Computed values

## reaction Cu(dmap)2* → Cu(CH3N(CH3)CH2C(CH3)O)(dmap)* + H* on Al-terminated θ-CuAl2(001) precovered with 16.4 H per nm², 1.83 nm² cell, dmap: 1-dimethylamino-2-propoxide
rev-vdW-DF2 results
remark: this method missed its lab check on clean surfaces' barriers; the saddle has no imaginary mode on a rigid slab; the surface itself rearranges; the layer rearranges into a higher form than its reference, and a lower one may exist; may include a further rebuilding of the surface; the clean surface was searched harder than the layer
energy of the transition state less that on the clean surface, both relative to the gas: 1.70 eV

## H3O⁺-mediated hydrolytic cleavage of the Si-O linkage in Si(CH2Cl)(CH3)2-OSiH3, a cluster model for a silylated oxide or low-k dielectric film, in water, 3 further explicit waters, etchant at 1 mol/L, direct path with no adduct
LC-ωPBE-D3(BJ)/SMD//B3LYP-D4 results
remark: this method missed its lab check; the change with temperature is unreliable; probably too high, as the hydronium must stay beside the bond
log10 of the Eyring rate per bond in s⁻¹ (80 °C, 1 mol/L of etchant): -3.1
log10 of the Eyring rate per bond in s⁻¹ (160 °C, 1 mol/L of etchant): -1.5

## amorphous Ga-Zn oxide (Ga:Zn = 1:1), O atom (neighbours Ga at 1.84 Å (which has 3 O), Ga at 1.90 Å (4 O), Zn at 1.96 Å (4 O); 2.84 Å from the defect) at an O vacancy holding one H (charge +1; as H on metal; the missing O was bonded to 1 Ga and 3 Zn; nearest metals Ga at 1.9 Å, Zn at 2.1 Å, Zn at 2.7 Å, Ga at 2.8 Å and Zn at 3.1 Å)
LAK ΔSCF on r2SCAN geometries results
remark: not checked against measurements; a learned potential made the glass; without the cell's charged background, about 0.2 eV higher per unit of positive charge
core-level O 1s binding-energy shift (relative to its element's mean in the defect-free film): 0.20 eV

## ZrSiO4 (I41/amd), Ca on Si's site
r2SCAN results
remark: this charge state isn't settled
local moment on the Ca atom (charge +3, in its PAW sphere): 0.00 μB
local moment on the Ca atom (charge +1, in its PAW sphere): 0.00 μB

## gaseous GeH3(NiPr2), name: (diisopropylamino)germane
binary-encounter-Bethe (BEB) theory on G0W0 levels//ωB97X-D3(BJ) results
remark: not checked against measurements
electron-impact ionization rate coefficient (Maxwellian electrons, kT = 2 eV): 6.4e-16 m³/s
electron-impact ionization rate coefficient (Maxwellian electrons, kT = 3 eV): 5e-15 m³/s
electron-impact ionization rate coefficient (Maxwellian electrons, kT = 5 eV): 3.3e-14 m³/s
electron-impact ionization rate coefficient (Maxwellian electrons, kT = 10 eV): 1.7e-13 m³/s

## theta-Al2O3 (C2/m), Fe migration by the interstitial mechanism, path: the lowest for long-range travel along one line, charge +3
HSE06 results
remark: a rival form or path lies close; not checked against measurements
migration volume (positive if pressure raises the barrier): -1.3 Å³

## amorphous mixed oxide of indium, gallium and zinc in the atomic proportions 3:2:1, In atom (bonded to 5 O at 2.09 to 2.23 Å), defect-free, quenched sample 6
r2SCAN results
remark: such values missed their lab check, which had only other elements; a learned potential made the glass
quadrupole coupling C_Q of ¹¹⁵In: -187 MHz
field-gradient asymmetry η: 0.81

## amorphous indium-zinc oxide (2:1 In:Zn), In atom (with a share of the trapped electrons; neighbours O at 2.13, 2.13 and 2.33 Å; H at 2.24 Å; nearest metal In at 2.73 Å; 1.71 Å from the defect) at an O vacancy holding one H (charge -1; as H on metal; the missing O was bonded to 3 In; nearest metals In at 1.7 Å, In at 2.3 Å, In at 2.5 Å, In at 3.0 Å and In at 3.0 Å)
HSE06 ΔSCF on r2SCAN geometries results
remark: not checked against measurements; a learned potential made the glass; the structure isn't a minimum in HSE06; it may ionize in a larger cell; metals trap two of the electrons, and in HSE06 such forms are almost never as stable as charge +1; without the cell's charged background, about 0.2 eV higher per unit of positive charge
core-level In 3d binding-energy shift (relative to its element's mean in the defect-free film): -0.14 eV

## ordered Mg0.25Zn0.75Se (P-43m), interstitial P (P_i), an ordered alloy
r2SCAN with HSE06 band edges results
remark: a lower state may be missing; the guest may have taken a host atom's site; a charge may not be stable; a further charge may be stable
highest stable charge: 3 e

## pristine (-111) facet of m-ZrO2, surface Zr atom (bonded to 6 O, and to C of the adsorbate; 0.8 Å below the adsorbate-free surface's top heavy atom) beside intact adsorbed AlEt3, coverage 0.75 per nm²
r2SCAN+rVV10 results
shortest bond length Zr-O: 2.06 Å
longest bond length Zr-O: 2.27 Å
bond length Zr-C (to the adsorbate): 2.68 Å

## a free-standing (-111) film of 6 cation layers cut from monoclinic (P21/c) Hf0.5Zr0.5O2, Hf and Zr in alternate planes, bare, doped with 2 Ga for Hf and 1 O vacancy per 44 Å² cell, dopants in the middle layers
r2SCAN+rVV10 results
remark: not checked against measurements
mean change on doping in the bond vectors of cation layer 1 (counted from the surface, mean of both faces): 0.07 Å
mean change on doping in the bond vectors of cation layer 2 (counted from the surface, mean of both faces): 0.12 Å
mean change on doping in the bond vectors of cation layer 3 (counted from the surface, mean of both faces): 0.30 Å

## low-cristobalite SiO2(101) (single-silanol coverage: 4.9 nm⁻²), band of the O-C stretch of CH bonded to two C and O (mixed with the Si-O stretch of OH bonded to Si; the lower in wavenumber of 2 such; one mode per cell) at the reacting site after the step O-SiMe3* + [AlMe2(OiPr)]2 → O-Al2Me3(OiPr)2* + SiMe4 (earlier: SiMe3(NMe2) binds at O-H and loses NMe2 as HNMe2), 1.6 nm² cell
r2SCAN+rVV10 results
remark: such values missed their lab check in r2SCAN+rVV10; the product may have lower forms
harmonic wavenumber: 966 cm-1

## SiMe3(NHSiMe3) adsorbed on Si0.5Ge0.5(100), with OH on each dimer's Si and H on its Ge, on alternate sides of the row, coverage 0.82 per nm², intact
RPBE-D3//r2SCAN+rVV10 results
remark: not checked against measurements; one random arrangement of the alloy
adsorption energy (negative if bound): -0.79 eV

## Br-adsorbed Nb(110) (θ = 3.3 Br/nm², initially adsorbate-free surface), 0.92 nm² cell
RPBE//r2SCAN+rVV10 results
remark: r2SCAN+rVV10 missed its lab check on level shifts
work function: 4.03 eV
change in work function from the unmodified surface: -0.36 eV

## 4H-SiC (P63mc), B on Si's site next to Ga on Si's site, in its lowest form at each charge
r2SCAN results
remark: not checked against measurements
relaxation volume (charge -1, Fermi level at the valence band top): -2.1 Å³
relaxation volume (charge -1, Fermi level at the conduction band bottom): -2.4 Å³
slope of the formation energy with tensile biaxial strain in the (001) plane (charge -1, Fermi level at the valence band top): 112 meV/%
slope of the formation energy with tensile strain under uniaxial stress along [100] (charge -1, Fermi level at the valence band top, minimum over orientations): 17 meV/%
slope of the formation energy with tensile strain under uniaxial stress along [100] (charge -1, Fermi level at the valence band top, maximum over orientations): 64 meV/%

## one H2 molecule on free-standing monolayer 1H-MoSe2 with a vacancy of one Mo and three of its Se neighbours (cut from the upper face)
rev-vdW-DF2 on r2SCAN+rVV10 geometries results
remark: r2SCAN+rVV10 missed its lab check on the few such cases measured; the defect has reconstructed, with an atom moved to another site; one such state, which may not be the lowest
energy relative to the free gas (dissociated and chemisorbed): -0.337 eV

## bixbyite In2O3 (Ia-3), Te on O's site, net spin 0 μB at charge +4 and 1 μB at charge +3
HISS results
remark: it has rearranged away from the named sites; one charge is never the lowest (negative U); from an extrapolated curve; such values missed their lab check
relaxation energy (charge +3, from the geometry of charge +4): 1.30 eV
Huang Rhys factor (charge +3, from the geometry of charge +4): 51

## inward diffusion of O at the Ru(10-11) surface, the most weakly bound atom of an adsorbed layer of 4.5 O atoms/nm² (3 per cell), with the others left on the surface, from its most stable site on the surface to that up to 2.15 Å deep
RPBE + harmonic transition-state theory on rescaled rev-vdW-DF2 geometries and vibrations results
remark: not checked against measurements
log10 of the rate constant in s⁻¹ (200 °C): -20.3
log10 of the rate constant in s⁻¹ (300 °C): -14.5
log10 of the rate constant in s⁻¹ (400 °C): -10.5

## amorphous Ga-Zn oxide (Ga:Zn = 1:2), Zn atom (bonded to 4 O at 1.93 to 2.01 Å), defect-free, quenched sample 6
r2SCAN results
remark: such values missed their lab check; a learned potential made the glass
quadrupole coupling C_Q of ⁶⁷Zn: 7.3 MHz
field-gradient asymmetry η: 0.77

## bare InP(110), Cl atom (bonded to In of the surface) of reacted SiCl4 (split into Cl3Si (on P) and Cl (on In)), coverage 0.68 per nm²
r2SCAN ΔSCF on r2SCAN+rVV10 geometries results
remark: not checked against measurements; other products may be lower
core-level Cl 2p3/2 binding-energy shift (relative to Cl bonded to Si in gaseous SiCl4): -4.16 eV
initial-state part of the Cl 2p3/2 shift (relative to Cl bonded to Si in gaseous SiCl4): -2.02 eV
final-state (screening) part of the Cl 2p3/2 shift (relative to Cl bonded to Si in gaseous SiCl4): -2.14 eV

## ZnO, P substitutional on O (P_O), net spin 1 μB at charge 0 and 0 μB at charge -1
DD-r2SCAN results
transition level above valence band (0/-1): 2.25 eV
transition level below conduction band (0/-1): 1.10 eV
experiment: ZnO (P63mc): defect level above the valence band = 123 meV (for P, acceptor, photoluminescence), defect level above the valence band = 130 meV (for P, acceptor, O site)

## NbSi2 (P6222), La on Si's site
r2SCAN results
remark: not checked against measurements
solution energy (against bulk La and bulk Si): 4.48 eV

## A-type La2O3, Zr substitutional on La paired with a F substitutional on O (Zr_La–F_O), charge +2, on the O site with 6 La at 2.73 Å, atom: Zr with 5 O at 2.04 to 2.17 Å, part of the defect
r2SCAN results
Bader charge of Zr (ground state): 2.54 e

## amorphous mixed oxide of indium, gallium and zinc in the atomic proportions 1:4:1, Ga atom (bonded to 4 O; 3.33 Å from the defect) at an O vacancy holding one H (charge +1; as H on metal; the missing O was bonded to 1 In, 2 Ga and 1 Zn; nearest metals Ga at 1.8 Å, Zn at 2.1 Å, Ga at 2.3 Å, In at 2.4 Å and Ga at 3.5 Å)
LAK on r2SCAN geometries results
remark: such values missed their lab check; a learned potential made the glass
quadrupole coupling C_Q of ⁷¹Ga: 14.3 MHz